formula & space group & system & functional & remark & result \\
\hline
rhodium interstitial in amorphous As₂Se₃ & - & in charge state +2, E_F = (E_VBM + E_CBM)/2, averaged over the most favourable site per cell & DD-PBE0 on r²SCAN geometries & not checked against measurements; a learned potential made the glass; the guest binds to a flaw of the glass in some cells; charge or spin leaves the guest in some cells & E_sol vs. isolated Rh atom -4.80 eV \\
AlSb & F-43m & Ta on Al's site, neutral, 2 unpaired electrons, 1e20 defects/cm³ & PBEsol (partly with r²SCAN force constants) + T-matrix and Boltzmann transport & the same calculation in r2SCAN missed its lab check; leaves out scattering by the defect's spin or reorientation & κ_lat at room temperature with boundary scattering (L = 20 nm) 3.63 W/m·K; κ_lat at room temperature with boundary scattering (L = 100 nm) 6.79 W/m·K; κ_lat at room temperature with boundary scattering (L = 1000 nm) 11.3 W/m·K \\